PBE predicts that a (010)-oriented AgCuS surface (space group No. 63) (6.8 Å thick film) has a CBM depth below vacuum of 4.2 eV. SCAN predicts that a (110)-oriented NaSbO₂ surface (space group No. 15) (9.2 Å thick film) has a CBM depth below vacuum of 2.1 eV. PBE predicts that a (101̄0)-oriented Zn₂SSe surface (space group No. 186) (3.4 Å thick film) has a CBM depth below vacuum of 3.5 eV. PBEsol gives a (100)-oriented KAg₂AsO₄ surface (space group No. 121) (11.8 Å thick film) a CBM depth below vacuum of 4.7 eV. RPBE gives a (110)-oriented AlN surface (space group No. 216) (10.8 Å thick film) a CBM depth below vacuum of 2.9 eV. In experiments on AlN (P63mc), the electron affinity is 1.9 eV. LDA predicts that the (100) surface of Sc5AlN6 (space group C2/m) (20.1 Å film) has a CBM depth below vacuum of 3.8 eV. PBE predicts that a (010)-oriented GaAlAsP surface (space group No. 8) (5.9 Å thick film) has a CBM depth below vacuum of 4.9 eV. HSE06@PBE predicts that a (110)-oriented In₂TeS surface (space group No. 31) (7.8 Å thick film) has a CBM depth below vacuum of 4.5 eV. vdW-DF-cx predicts that a free-standing 2D crystal of Cd₂In₂O₅ (space group No. 164) (1L nanosheet) has a CBM depth below vacuum of 7.0 eV. PBEsol gives the (001) surface of α-PbO2-type SnO2 (space group Pbcn) (5.2 Å film) a CBM depth below vacuum of 6.4 eV. Experimentally, SnO2 (P42/mnm) has an electron affinity of 4.8 eV. PBEsol gives a (112̄0)-oriented InGa₄P₃As₂ surface (space group No. 160) (6.0 Å thick film) a CBM depth below vacuum of 4.9 eV. PBE predicts that the (11-20) surface of HgZnSe2 (space group P3m1) (8.3 Å film) has a CBM depth below vacuum of 4.1 eV. PBEsol gives the (0001) surface of Bi2O3 (space group R-3c) (6.9 Å film) a CBM depth below vacuum of 2.0 eV. PBE predicts that the (11-20) surface of SrCeO3 (space group P3m1) (9.6 Å film) has a CBM depth below vacuum of 2.4 eV. PBEsol predicts that the (0001) surface of beta-Si3N4 (space group P63/m) (4.4 Å film) has a CBM depth below vacuum of 4.6 eV. Experiment gives Si3N4 (amorphous) an electron affinity of 2 eV. r²SCAN+rVV10 gives a free-standing 2D crystal of GeSb₂Te₄ (space group No. 160) (1L nanosheet) (remark: doubtful) a CBM depth below vacuum of 4.2 eV. LDA predicts that a free-standing 2D crystal of WMoS₄ (space group No. 51) (thickness of 2 layers) has a CBM depth below vacuum of 4.5 eV. LDA gives a sheet of Mo3SeS5 (space group Cm) (1 layer) (remark: doubtful) a CBM depth below vacuum of 3.9 eV. PBEsol predicts that the (110) surface of cubic Cs3AlF6 (space group Fm-3m) (9.8 Å film) has a CBM depth below vacuum of 1.7 eV. PBEsol gives the (11-20) surface of SnSiGe2 (space group P3m1) (8.2 Å film, hydrogen-capped) a CBM depth below vacuum of 3.4 eV. r²SCAN gives the (001) surface of rutile TiO2 (space group P42/mnm) (5.8 Å film) a CBM depth below vacuum of 4.0 eV. Measurements on TiO2 (rutile, P42/mnm) find an electron affinity of 3.9 eV (approximate). PBE predicts that a sheet of SnSe2 has a CBM depth below vacuum of 5.2 eV. PBE+D3(BJ) gives a free-standing 2D crystal of LaOBiS₂ (space group No. 129) (thickness of 2 layers) a CBM depth below vacuum of 4.5 eV. LDA gives a (112̄0)-oriented hexagonal ZnTe surface (space group No. 186) (10.7 Å thick film) a CBM depth below vacuum of 3.6 eV. Experimentally, ZnTe (cubic, F-43m) has an electron affinity of 3.5 eV.